scalar-relativistic ωB97M-V run on neutral Zn atom interacting with a neutral Cd atom in vacuum, lowest potential curve found, separated-atom asymptote set to zero (remark: not checked against measurements) finished: interaction energy (1.4 Å apart) = 29.22 eV, interaction energy (1.5 Å apart) = 19.39 eV, interaction energy (1.6 Å apart) = 13.02 eV, interaction energy (1.8 Å apart) = 6.042 eV, interaction energy (2 Å apart) = 2.889 eV, interaction energy (2.2 Å apart) = 1.405 eV
LAK on r²SCAN geometries run on amorphous In-Zn oxide (In:Zn = 1:5), O atom (bonded to 1 In and 3 Zn; 3.04 Å from the defect) at an O vacancy holding one H (charge -1; as H on metal; the missing O was bonded to 4 Zn; nearest metals Zn at 1.8 Å, Zn at 1.9 Å, Zn at 2.4 Å, Zn at 2.6 Å and Zn at 3.2 Å) (remark: such values missed their lab check; a learned potential made the glass; it may ionize in a larger cell; metals trap two of the electrons, and in HSE06 such forms are almost never as stable as charge +1) finished: quadrupole coupling C_Q of ¹⁷O = 1.31 MHz
ωB97X-D3(BJ) run on reactant complex of the gas-phase reaction HfCp2Cl2 + Si(O)(OSiH3)2 → Hf(OSi(OSiH3)2(cyclo[CHCHCHCHCH]))CpCl2, singlet; second reactant: a molecular model of a silanone, which is an Si=O; surface modeled: silica finished: Hf-C distance (bond that the reaction breaks) = 2.46 Å, Hf-C Mayer bond order (bond that the reaction breaks) = 2.06, Hf-O distance (bond that the reaction forms) = 4.03 Å, Hf-O Mayer bond order (bond that the reaction forms) = 0.00, Si-C distance (bond that the reaction forms) = 3.79 Å, Si-C Mayer bond order (bond that the reaction forms) = 0.00
r²SCAN with half a core hole run on amorphous indium gallium zinc oxide with an atomic ratio of In:Ga:Zn = 4:2:3, O atom (of a hydroxyl; neighbours Zn at 1.89 Å (which has 4 O), Zn at 1.93 Å (4 O); H at 0.977 Å; 0.98 Å from the defect) at interstitial H (charge +1; as a hydroxyl; nearest metals Zn at 2.4 Å, Zn at 2.5 Å, Zn at 2.6 Å, In at 2.8 Å and In at 3.6 Å), 1 eV smearing, energy calibration from the experimental ZnO peak position (remark: such values missed their lab check; a learned potential made the glass; includes a lasting rearrangement of the glass) finished: onset of the O K-edge absorption (where the cross-section reaches 0.25 Mb) = 533.79 eV, centroid of the O K-edge absorption (over 528 to 548 eV) = 540.26 eV, peak energy of the O K-edge absorption (1st of 2 peaks) = 538.7 eV, peak energy of the O K-edge absorption (2nd of 2 peaks) = 544.1 eV
harmonic transition-state theory on rev-vdW-DF2 run on CH3C(CH3)N* + O* -> CH3C(CH2)N* + OH* on Ni (111) (remark: this method missed its lab check on barriers) finished: log10 of the forward rate constant in s⁻¹ (200 °C, per site at unit coverages) = 3.5, log10 of the forward rate constant in s⁻¹ (300 °C, per site at unit coverages) = 5.1, log10 of the forward rate constant in s⁻¹ (400 °C, per site at unit coverages) = 6.2, log10 of the backward rate constant in s⁻¹ (300 °C, per site at unit coverages) = 8.3
rev-vdW-DF2 run on 2-atom Ir cluster on β-Si3N4(0001) with 6.0 Si-H and 6.0 NH per nm², lowest-energy configuration found, surface reaction allowed (remark: the same calculation in r2SCAN+rVV10 missed its lab check; it reacts with the surface, and a lower structure may well be missing) finished: binding energy per atom against isolated adatoms (positive if bound) = 1.13 eV, energy per atom relative to the bulk metal = 2.42 eV, binding energy per atom against free atoms (positive if bound) = 5.29 eV
HSE06 (partly with r²SCAN force constants) + T-matrix and Boltzmann transport run on cubic carbon (C) (Fd-3m), Pd_C defect, charge state +1, 1 unpaired electron, free-carrier scattering neglected, defect concentration 1 × 10²⁰ cm⁻³, T = 300 K, RTA (remark: the same calculation in r2SCAN missed its lab check on dopants that give free carriers; leaves out scattering by the defect's spin or reorientation; rough, as its spin state depends on the k-points) finished: phonon frequency (below which 50% of the heat is carried) = 13 THz, phonon mean free path (below which 50% of the heat is carried) = 120 nm
LAK on r²SCAN+rVV10 geometries run on 2H-phase WS2 (P63/mmc) with 12.5% substitution of Ta for W (dopant density 2.3×10²¹ cm⁻³), layered crystal in bulk form, neutral dopant superlattice, r2SCAN+rVV10 cell parameters of the undoped host, SOC excluded (remark: the same calculation in HSE06 missed its lab check) finished: theoretical change in the band gap on doping (between the host-like band edges) = -0.146 eV
r²SCAN+rVV10 run on wurtzite-type AlN with indium substituted on 4.17% and lutetium on 4.17% of the cation sites, no applied stress, one SQS realization with cell contents Al44In2Lu2N48 finished: effective coordination number of N = 3.9, mean bond length of N = 1.904 Å
DD-PBE0 on HSE06 geometries run on wurtzite zinc oxide (P6_3mc), N_O–Vac_O complex, charge +2, spin 1/2, about Cs symmetry, nucleus: Zn with 1 N at 1.94 Å and 3 O at 1.98 Å, 1.94 Å from the atom with the most spin (remark: the isotropic part lacks core polarization) finished: isotropic ⁶⁷Zn hyperfine coupling a = -22.7 MHz, axial ⁶⁷Zn hyperfine coupling b (A∥ = a + 2b) = -2.31 MHz
r²SCAN+rVV10 run on clean W(110) surface, full inhibitor layer of benzenethiol (bound by PhSH → C6H5* + S* + ½ H2), inhibitor coverage 2.0 nm⁻² (molecules), 1.48 nm² cell (remark: this method missed its lab check on layers' densities and losses; the first product reacted further; this form may be reached only by further steps) finished: mean reaction energy per molecule = -5.65 eV, reaction energy of putting back the most weakly held molecule = -4.98 eV
LDA on r²SCAN+rVV10 geometries run on MFM capacitor at V = 0 (film: Pca21 Hf0.5Zr0.5O2 (001), both electrodes: W (110)), 10-cation-layer monodomain ordered-alloy film, abrupt interfaces, body-centered cubic tungsten strained to match, cubic fluorite as the polarization reference (remark: not checked against measurements) finished: out-of-plane electric field in the film (negative if it opposes the polarization) = 1.4 MV/cm
RPBE//r²SCAN+rVV10 run on H-covered Si(001)-(2×1) whose reaction site has one Ge atom directly underneath, reaction PH3(g) + H* → PH2* + H2(g) (exchange with a surface group; the two bonds swap partners) at a surface Si atom, 2.36 nm² surface cell (remark: not checked against measurements) finished: activation barrier (from the adsorbed state) = 2.07 eV, transition-state energy (relative to the separated reactants) = 2.27 eV, reverse barrier (from the adsorbed products) = 2.32 eV, overall barrier (largest rise from any state to a later one, desorption included) = 2.27 eV
r²SCAN+rVV10 run on freestanding HfO2 membrane with (011) faces and 8 cation layers, derived from the polar oIII polymorph (Pca2_1), P ∥ c, 3 NH3(ads) per face, 37 Å² cell (remark: not checked against measurements; includes the effect of the field from its faces' net charge) finished: excess energy per surface area (mean of both faces, relative to the crystal and free NH3 at 0 K) = 0.603 J/m², energy relative to the bulk monoclinic (P21/c) phase and free NH3 at 0 K = 219.4 meV per cation
ωB97M-V//ωB97X-D3(BJ) run on gas-phase dissociation Zn(OH)(iPr-amd)⁺ → Zn(OH) + iPr-amd⁺ (rearranged), iPr-amd: N,N'-diisopropylacetamidinato (remark: not checked against measurements) finished: dissociation energy at 0 K = 1.82 eV
HSE06-D3(BJ)//r²SCAN+rVV10 run on methylated a-SiO2 representing SiOCH, with surface densities of 2.8 nm⁻² for Si-CH3 and 1.4 nm⁻² for OH, reaction O-H* + Ru(EtCp)(dmpd) → O-Ru(EtCp)* + Hdmpd (Ru(EtCp)(dmpd) = (2,4-dimethylpentadienyl)(ethylcyclopentadienyl)ruthenium) at a full inhibitor layer of bis(dimethylamino)dimethylsilane (bound by SiMe2(NMe2)2 + H* → SiC4H12N* + C2H7N; 0.7 per nm²), 1.45 nm² supercell (remark: not checked against measurements; one patch of a glass that a learned potential made; the slab may have a lower form) finished: reaction energy (from the separated reactants to the adsorbed products) = 0.30 eV, reaction energy (from the separated reactants to the separated products) = 1.79 eV
HSEsol run on rock salt magnesium oxide, B_Mg–Vac_Mg complex, charge-state-specific ground-state geometry (remark: not checked against measurements) finished: transition level above valence band (0/-1) = 0.59 eV, pressure coefficient of the transition level's height above the valence band (0/-1) = 4 meV/GPa, pressure coefficient of the transition level's depth below the conduction band (0/-1) = 59 meV/GPa
PBEsol ΔSCF on r²SCAN+rVV10 geometries run on amorphous Al2O3 with 7.2 OH per nm², O atom (bonded to C, and to Al of the surface) of intact adsorbed HCHO, coverage 0.90 per nm² (remark: not checked against measurements; one small patch, and a learned potential made the glass; the surface is metastable, as it has a lower form; at best metastable, as a reacted form is lower; less sure, as electrons probably drifted into a level that the hole pulls down) finished: core-level O 1s binding-energy shift (relative to O bonded to C in gaseous HCHO) = -0.40 eV
r2SCAN run on amorphous InGaZnO4, O atom (bonded to 1 Ga and 2 Zn; 2.72 Å from the defect) at interstitial H (charge -1; as H on metal; nearest metals Zn at 1.8 Å, Ga at 1.8 Å, In at 2.1 Å, In at 2.7 Å and Zn at 3.1 Å) (remark: such values missed their lab check; a learned potential made the glass; usually not the lowest form at this charge; the sign means little, as η is near 1) finished: quadrupole coupling C_Q of ¹⁷O = 4.34 MHz, field-gradient asymmetry η = 0.91
r2SCAN run on wurtzite GaN with Sc on 33.3% of the cation sites, stress-free, one quasi-random Ga32Sc16N48 cell (remark: not checked against measurements) finished: electromechanical coupling kt² = 8.9 %
r2SCAN run on polar orthorhombic (Pca21) ZrO2 with La on 6.25% of the cation sites and compensating vacancies on 1.56% of the O sites, stress-free, one quasi-random Zr30La2O63 cell, uniform polarization reversal with oxygen crossing the cation planes, through Pbcm (remark: not checked against measurements) finished: switching barrier = 134.5 meV per formula unit, energy of the reversed state relative to the start, with the dopants left in place = 5.5 meV per formula unit, spontaneous polarization (half the charge switched along c) = 66.8 μC/cm²
ωB97X-D3(BJ) run on gaseous SnI3⁺, singlet, cation of: tin triiodide finished: Hirshfeld charge on the Sn atom = 0.52 e, Hirshfeld charge on each I atom = 0.16 e
r2SCAN run on fcc copper, Ru_Cu–Vac_Cu complex, in the lowest-energy configuration along its migration path (remark: a rival form or path lies close; the same calculation in PBEsol missed its lab check) finished: lowest principal value of the elastic dipole (positive if it expands the crystal) = -1.0 eV, middle principal value of the elastic dipole (positive if it expands the crystal) = -1.0 eV, highest principal value of the elastic dipole (positive if it expands the crystal) = -0.8 eV
transition-state theory on rev-vdW-DF2//r²SCAN+rVV10 run on clean C54-TiSi2(001), bis(acetylacetonato)dicarbonylruthenium adsorbed, 1.57 nm² supercell, gas pressure 10 Pa (remark: not checked against measurements; a lower, reacted state exists; includes a rearrangement of the surface; the adsorbed molecule has a nearly broken bond; the slab has a lower form) finished: log10 of the equilibrium fractional coverage by the intact molecule, ignoring reactions (250 °C) = 0.0
r²SCAN-D4/SMD//B3LYP-D4 run on aqueous reaction of H3PO4 with Hf(OH)3-NHHf(OH)3 (a model cluster for the oxidised surface of hafnium nitride) that breaks the Hf–N bond, 1 M etchant, 3 more waters treated explicitly, bond from the metal to the incoming group forms first (remark: this method missed its lab check; the change with temperature is unreliable; rough, as its top isn't a saddle; the metal has fewer neighbors than in many solids, so may react far more easily than its film; the metal may hold too few waters; ωB97M-V's barriers on metals are below measured ones; forms with a further bridge, which can be much lower, were left out) finished: log10 of the Eyring rate per bond in s⁻¹ (80 °C, 1 mol/L of etchant) = 3.2, log10 of the Eyring rate per bond in s⁻¹ (160 °C, 1 mol/L of etchant) = 5.0
r²SCAN ΔSCF on r²SCAN+rVV10 geometries run on bare, unpassivated (10-10) AlN, O atom (bonded to H and C, and to Al of the surface) of intact adsorbed EtOH, θ = 1.08 nm⁻² (remark: not checked against measurements; at best metastable, as a reacted form is lower) finished: core-level O 1s binding-energy shift (relative to O bonded to H and C in gaseous EtOH) = 0.89 eV, initial-state part of the O 1s shift (relative to O bonded to H and C in gaseous EtOH) = 2.74 eV, final-state (screening) part of the O 1s shift (relative to O bonded to H and C in gaseous EtOH) = -1.85 eV
scalar-relativistic Hartree-Fock run on neutral Se atom interacting with a neutral Pt atom in vacuum, lowest potential curve found, separated-atom asymptote set to zero (remark: not checked against measurements; lacks spin-orbit coupling, which matters here) finished: interaction energy (1.8 Å apart) = 2.430 eV, interaction energy (2 Å apart) = -0.410 eV
PBE0-D3(BJ) on r²SCAN+rVV10 geometries run on organosilicate glass (SiCOH) with two methyl groups to three Si (modelled as Si27C18O45H54), one H2 molecule, at one cell's lowest site, centred 2.69 Å from the nearest atom of the undisturbed glass, closest contact H to H 2.53 Å (remark: not checked against measurements; the glass is a bond-switching model) finished: solution energy (from the free gas, negative if bound) = -0.13 eV
r2SCAN run on Cl at the (11-21)[1-100] symmetric tilt grain boundary in hcp Ru, substituting on the most compressed Ru site, one solute atom per 0.84 nm² (remark: this method missed its lab check) finished: segregation energy from a substitutional site in bulk Ru (negative if bound) = -0.22 eV
ωB97M-V//ωB97X-D3(BJ) run on gas-phase dissociation AlMe(CF3) → AlMe + CF3 (remark: not checked against measurements) finished: bond dissociation energy at 0 K = 1.80 eV
ωB97X-D3(BJ) run on gaseous TeMe(CF3)⁺, doublet, cation of: methyl(trifluoromethyl)tellurium finished: Hirshfeld charge on the Te atom = 0.71 e, Hirshfeld charge on the methyl ligand = 0.18 e, Hirshfeld charge on the trifluoromethyl ligand = 0.11 e, Hirshfeld spin population on the Te atom = 0.91, Hirshfeld spin population on the methyl ligand = 0.06, Hirshfeld spin population on the trifluoromethyl ligand = 0.03
rev-vdW-DF2 run on CO adsorbed on Al-terminated γ-TiAl(110) finished: shortest bond from adsorbate C to surface Ti = 1.96 Å, shortest bond from adsorbate C to surface Al = 2.16 Å, shortest bond from adsorbate O to surface Al = 1.90 Å, C-O bond length within the adsorbate = 1.33 Å